When the (110) surface plane of Ti4AlSb (C2/m) (slab thickness = 3.4 Å) is calculated with hybrid DFT (HSE06), the electron work function is 3.03 eV. When the (001) surface of TiVO4 (Pmma) (9.4 Å film) is calculated with r²SCAN+rVV10, the electron work function is 5.23 eV. We ran optB88-vdW on the (100) surface plane of Nb2MoGa2 (P4/mbm) (slab thickness = 6.7 Å) and found that its electron work function is 4.51 eV. We ran BLYP on the (010) surface plane of LaNi2Zn5 (Immm) (slab thickness = 7.2 Å) and found that its electron work function is 2.78 eV.